Computed values

| Formula | Case | Method | Remark | Result |
|---|---|---|---|---|
| non-crystalline Al$_2$O$_3$ with 7.2 surface OH groups per square nanometer | reaction O-H* + MoOF4 → O-MoOF3* + HF at a full inhibitor layer of bis(dimethylamino)dimethylsilane (bound by SiMe2(NMe2)2 + H* → SiC4H12N* + C2H7N; 1.8 per nm²), 1.11 nm² of surface per supercell | r2SCAN+rVV10 | one patch of a glass that a learned potential made; the slab has a lower form | Bader charge of the reacting O atom at the transition state -1.28 e; Bader charge of the reacting H atom at the transition state 0.67 e; Bader charge of the reacting Mo atom at the transition state 2.98 e; Bader charge of the reacting F atom at the transition state -0.74 e |
| low-quartz SiO$_2$ (0001) surface covered with geminal silanols at 9.7 OH groups per nm² | etch step (*O)2SiF2 + PF3(g) → (*O)SiF3 + *OPF2 (PF3 breaking the Si-O back bond), simulation box with 1.44 nm² in-plane area | r2SCAN+rVV10 | charges from the smooth valence density | Bader charge of the reacting O atom at the transition state -1.51 e; Bader charge of the reacting Si atom at the transition state 3.29 e; Bader charge of the reacting P atom at the transition state 2.23 e; Bader charge of the reacting F atom at the transition state -0.84 e |
| Ru (0001), bare | reaction RuO4 → RuO3* + O* at a full inhibitor layer of CF3COOH (bound by CF3COOH → C2O2F3* + ½ H2; 6.3 per nm²), less one molecule per cell,, 1.57 nm² of surface per supercell | r2SCAN+rVV10 | the inhibitors move aside, over an unknown barrier | Bader charge of the reacting O atom at the transition state -0.93 e |
| wurtzite CoO(0001) with 5.7 bridging OH per nm² (a model of cobalt's native oxide) | reaction Ru(tmm)(CO)3 → Ru(tmm)(CO)2* + CO (Ru(tmm)(CO)3 = tricarbonyl(trimethylenemethane)ruthenium) at a full inhibitor layer of acetylacetone (enol) (bound by Hacac + OH* → C5H7O2* + H2O; 2.8 per nm²), 1.40 nm² cell | r2SCAN+rVV10 | - | Bader charge of the reacting O atom at the transition state -1.23 e; Bader charge of the reacting Ru atom at the transition state 0.87 e; Bader charge of the reacting C atom at the transition state 1.16 e |
| non-crystalline Ta$_2$O$_5$ with 4.7 surface OH groups per square nanometer | reaction C5H13O2Si* + H* → C3H8 + C2H6O2Si* at a full inhibitor layer of trimethoxy(propyl)silane (bound by Si(nPr)(OMe)3 + H* → SiC5H13O2* + CH4O; 1.6 per nm²), 1.27 nm² of surface per supercell | r2SCAN+rVV10 | one patch of a glass that a learned potential made; the slab has a lower form | Bader charge of the reacting O atom at the transition state -1.10 e; Bader charge of the reacting H atom at the transition state 0.42 e; Bader charge of the reacting Si atom at the transition state 3.24 e; Bader charge of the reacting C atom at the transition state -0.74 e |
| non-crystalline InGaZnO$_4$ with 6.9 surface OH groups per square nanometer | reaction O-H* + Ru(EtCp)2 → O-Ru(EtCp)* + EtCpH (Ru(EtCp)2 = bis(ethylcyclopentadienyl)ruthenium) at a full inhibitor layer of (dimethylamino)trimethylsilane (bound by SiMe3(NMe2) + H* → SiC3H9* + C2H7N; 3.4 per nm²), less one molecule per cell,, 1.16 nm² of surface per supercell | r2SCAN+rVV10 | one patch of a glass that a learned potential made; the slab has a lower form | Bader charge of the reacting O atom at the transition state -1.20 e; Bader charge of the reacting H atom at the transition state 0.32 e; Bader charge of the reacting Ru atom at the transition state 0.78 e; Bader charge of the reacting C atom at the transition state -0.30 e |
| β-Si$_3$N$_4$(0001) surface terminated with 6.0 OH nm⁻² and 6.0 NH nm⁻² | reaction Ru(tmm)(CO)3 → Ru(tmm)(CO)2* + CO (Ru(tmm)(CO)3 = tricarbonyl(trimethylenemethane)ruthenium) at a full inhibitor layer of (dimethylamino)trimethylsilane (bound by SiMe3(NMe2) + H* → SiC3H9* + C2H7N; 2.0 per nm²), less one molecule per cell,, 1.50 nm² of surface per supercell | r2SCAN+rVV10 | an unconfirmed saddle; the slab has a lower form | Bader charge of the reacting O atom at the transition state -1.47 e; Bader charge of the reacting Ru atom at the transition state 0.88 e; Bader charge of the reacting C atom at the transition state 1.09 e |
| model native oxide of Cu: Cu$_2$O(100), bridging OH coverage 5.6 per nm² | reaction O-H* + MoCl5 → O-MoCl4* + HCl at a full inhibitor layer of acetic acid (bound by AcOH + OH* → C2H3O2* + H2O; 5.6 per nm²), less one molecule per cell,, 1.43 nm² of surface per supercell | r2SCAN+rVV10 | an unconfirmed saddle | Bader charge of the reacting O atom at the transition state -1.12 e; Bader charge of the reacting H atom at the transition state 0.46 e; Bader charge of the reacting Mo atom at the transition state 1.98 e; Bader charge of the reacting Cl atom at the transition state -0.43 e |
| non-crystalline HfO$_2$ with 6.7 surface OH groups per square nanometer | reaction [C4H9O3P]H* + HfCl4 → [C4H9O3P]HfCl3* + HCl at a full inhibitor layer of butylphosphonic acid (bound by BuPO3H2 + OH* → PC4H10O3* + H2O; 3.3 per nm²), less one molecule per cell,, 1.19 nm² of surface per supercell | r2SCAN+rVV10 | one patch of a glass that a learned potential made; the reference layer relaxed to a lower form | Bader charge of the reacting O atom at the transition state -1.49 e; Bader charge of the reacting H atom at the transition state 0.47 e; Bader charge of the reacting Hf atom at the transition state 2.57 e; Bader charge of the reacting Cl atom at the transition state -0.52 e |
| amorphous MoO$_3$ with 4.1 OH/nm² (model of the native oxide on Mo) | reaction O-[C3H9Si]* + HfCl4 → O-HfCl3* + [C3H9Si]Cl at a full inhibitor layer of (dimethylamino)trimethylsilane (bound by SiMe3(NMe2) + H* → SiC3H9* + C2H7N; 2.7 per nm²), less one molecule per cell,, 1.46 nm² of surface per supercell | r2SCAN+rVV10 | one patch of a glass that a learned potential made | Bader charge of the reacting O atom at the transition state -1.20 e; Bader charge of the reacting Si atom at the transition state 2.87 e; Bader charge of the reacting Hf atom at the transition state 2.49 e; Bader charge of the reacting Cl atom at the transition state -0.69 e |
| hydroxylated monoclinic ZrO2(-111), with 4.5 bridging OH per nm² | reaction [C4H10O3P]H* + MoCl5 → [C4H10O3P]MoCl4* + HCl at a full inhibitor layer of butylphosphonic acid (bound by BuPO3H2 + OH* → PC4H10O3* + H2O; 4.5 per nm²), less one molecule per cell,, 1.33 nm² cell | r2SCAN+rVV10 | an unconfirmed saddle; the reference layer relaxed to a lower form | Bader charge of the reacting O atom at the transition state -1.35 e; Bader charge of the reacting H atom at the transition state 0.51 e; Bader charge of the reacting Mo atom at the transition state 2.16 e; Bader charge of the reacting Cl atom at the transition state -0.46 e |
| Mo (110), bare | reaction MoOCl4 → MoCl4* + O* at a full inhibitor layer of butanal (bound by butanal → C4H7O* + ½ H2; 5.9 per nm²), 1.54 nm² of surface per supercell | r2SCAN+rVV10 | an unconfirmed saddle; its electronic state is in doubt | Bader charge of the reacting O atom at the transition state -1.01 e |